Simulation summary

formula	symmetry	system	method	remark	result
hexagonal Ti₂GeN	P6₃/mmc, no. 194	(101̄0) surface plane	r2SCAN meta-GGA	-	E_vac − EF 3.57 eV
cubic Y₄AuGa₁₂	Im3̄m, no. 229	-	r2SCAN meta-GGA	-	elastic shear modulus 51 GPa; Young modulus 127 GPa
HgPb2Sb2	R-3m	-	vdW-DF3-opt2	-	mass density 9.36 g cm⁻³; energy relative to competing phases 82 meV per atom; total DOS at the Fermi energy 0.46 per eV per atom
orthorhombic ScHf₃	Cmcm, no. 63	-	r2SCAN meta-GGA	-	elastic shear modulus 60 GPa; Young modulus 148 GPa
cubic NiZnSn	F4̄3m, no. 216	-	r2SCAN+rVV10	-	bulk elastic modulus 114 GPa
spinel Mn ferrite	Fd3̄m, no. 227	-	Boltzmann equation in the hybrid HSE06	without scattering by spins	κL anisotropy (max/min) at room temperature from the HSE06 phonon BTE 1.00; κL along the lowest-κL direction (HSE06, 300 K) 14.88 W/(m·K); direction-averaged lattice thermal conductivity κ_lat at room temperature from the HSE06 phonon BTE 14.88 W/(m·K)
orthorhombic LiLa₄GaO₈	Cmmm, no. 65	-	HSE06 hybrid DFT	-	calculated direct gap Eg^dir 3.56 eV; mass density 6.87 g cm⁻³; energy relative to competing phases 60 meV per atom
LiOsGe4	I4/mcm	-	the Boltzmann equation for a metal (r2SCAN, scaled by Ziman's formula, with PBEsol's spin-orbit correction)	-	r2SCAN Ziman electron-phonon resistivity at 77 K, SOC-corrected where applicable 10.64 μΩ cm
cubic ordered Mg₀.₂₅Hg₀.₇₅Te	P4̄3m, no. 215	-	r2SCAN+rVV10	-	mean atomic volume 34.4 Å³/atom
BaMn2O(AsO4)2	C2	temperature: 300	Boltzmann equation in the hybrid HSE06	-	HSE06 mean relative line width of the phonon modes at room temperature from the Peierls-Boltzmann equation 1.95 %; wave-like tunneling fraction of κL at room temperature from the Boltzmann transport equation with HSE06 7.42 %
cubic HfNi₁₂Zn₃	Im3̄m, no. 229	-	DFT (PBEsol)	-	elastic shear modulus 84 GPa; Young modulus 221 GPa
CuZn2AlS4	I-42m	-	HSE06 hybrid DFT	-	mean atomic volume 19.3 Å³/atom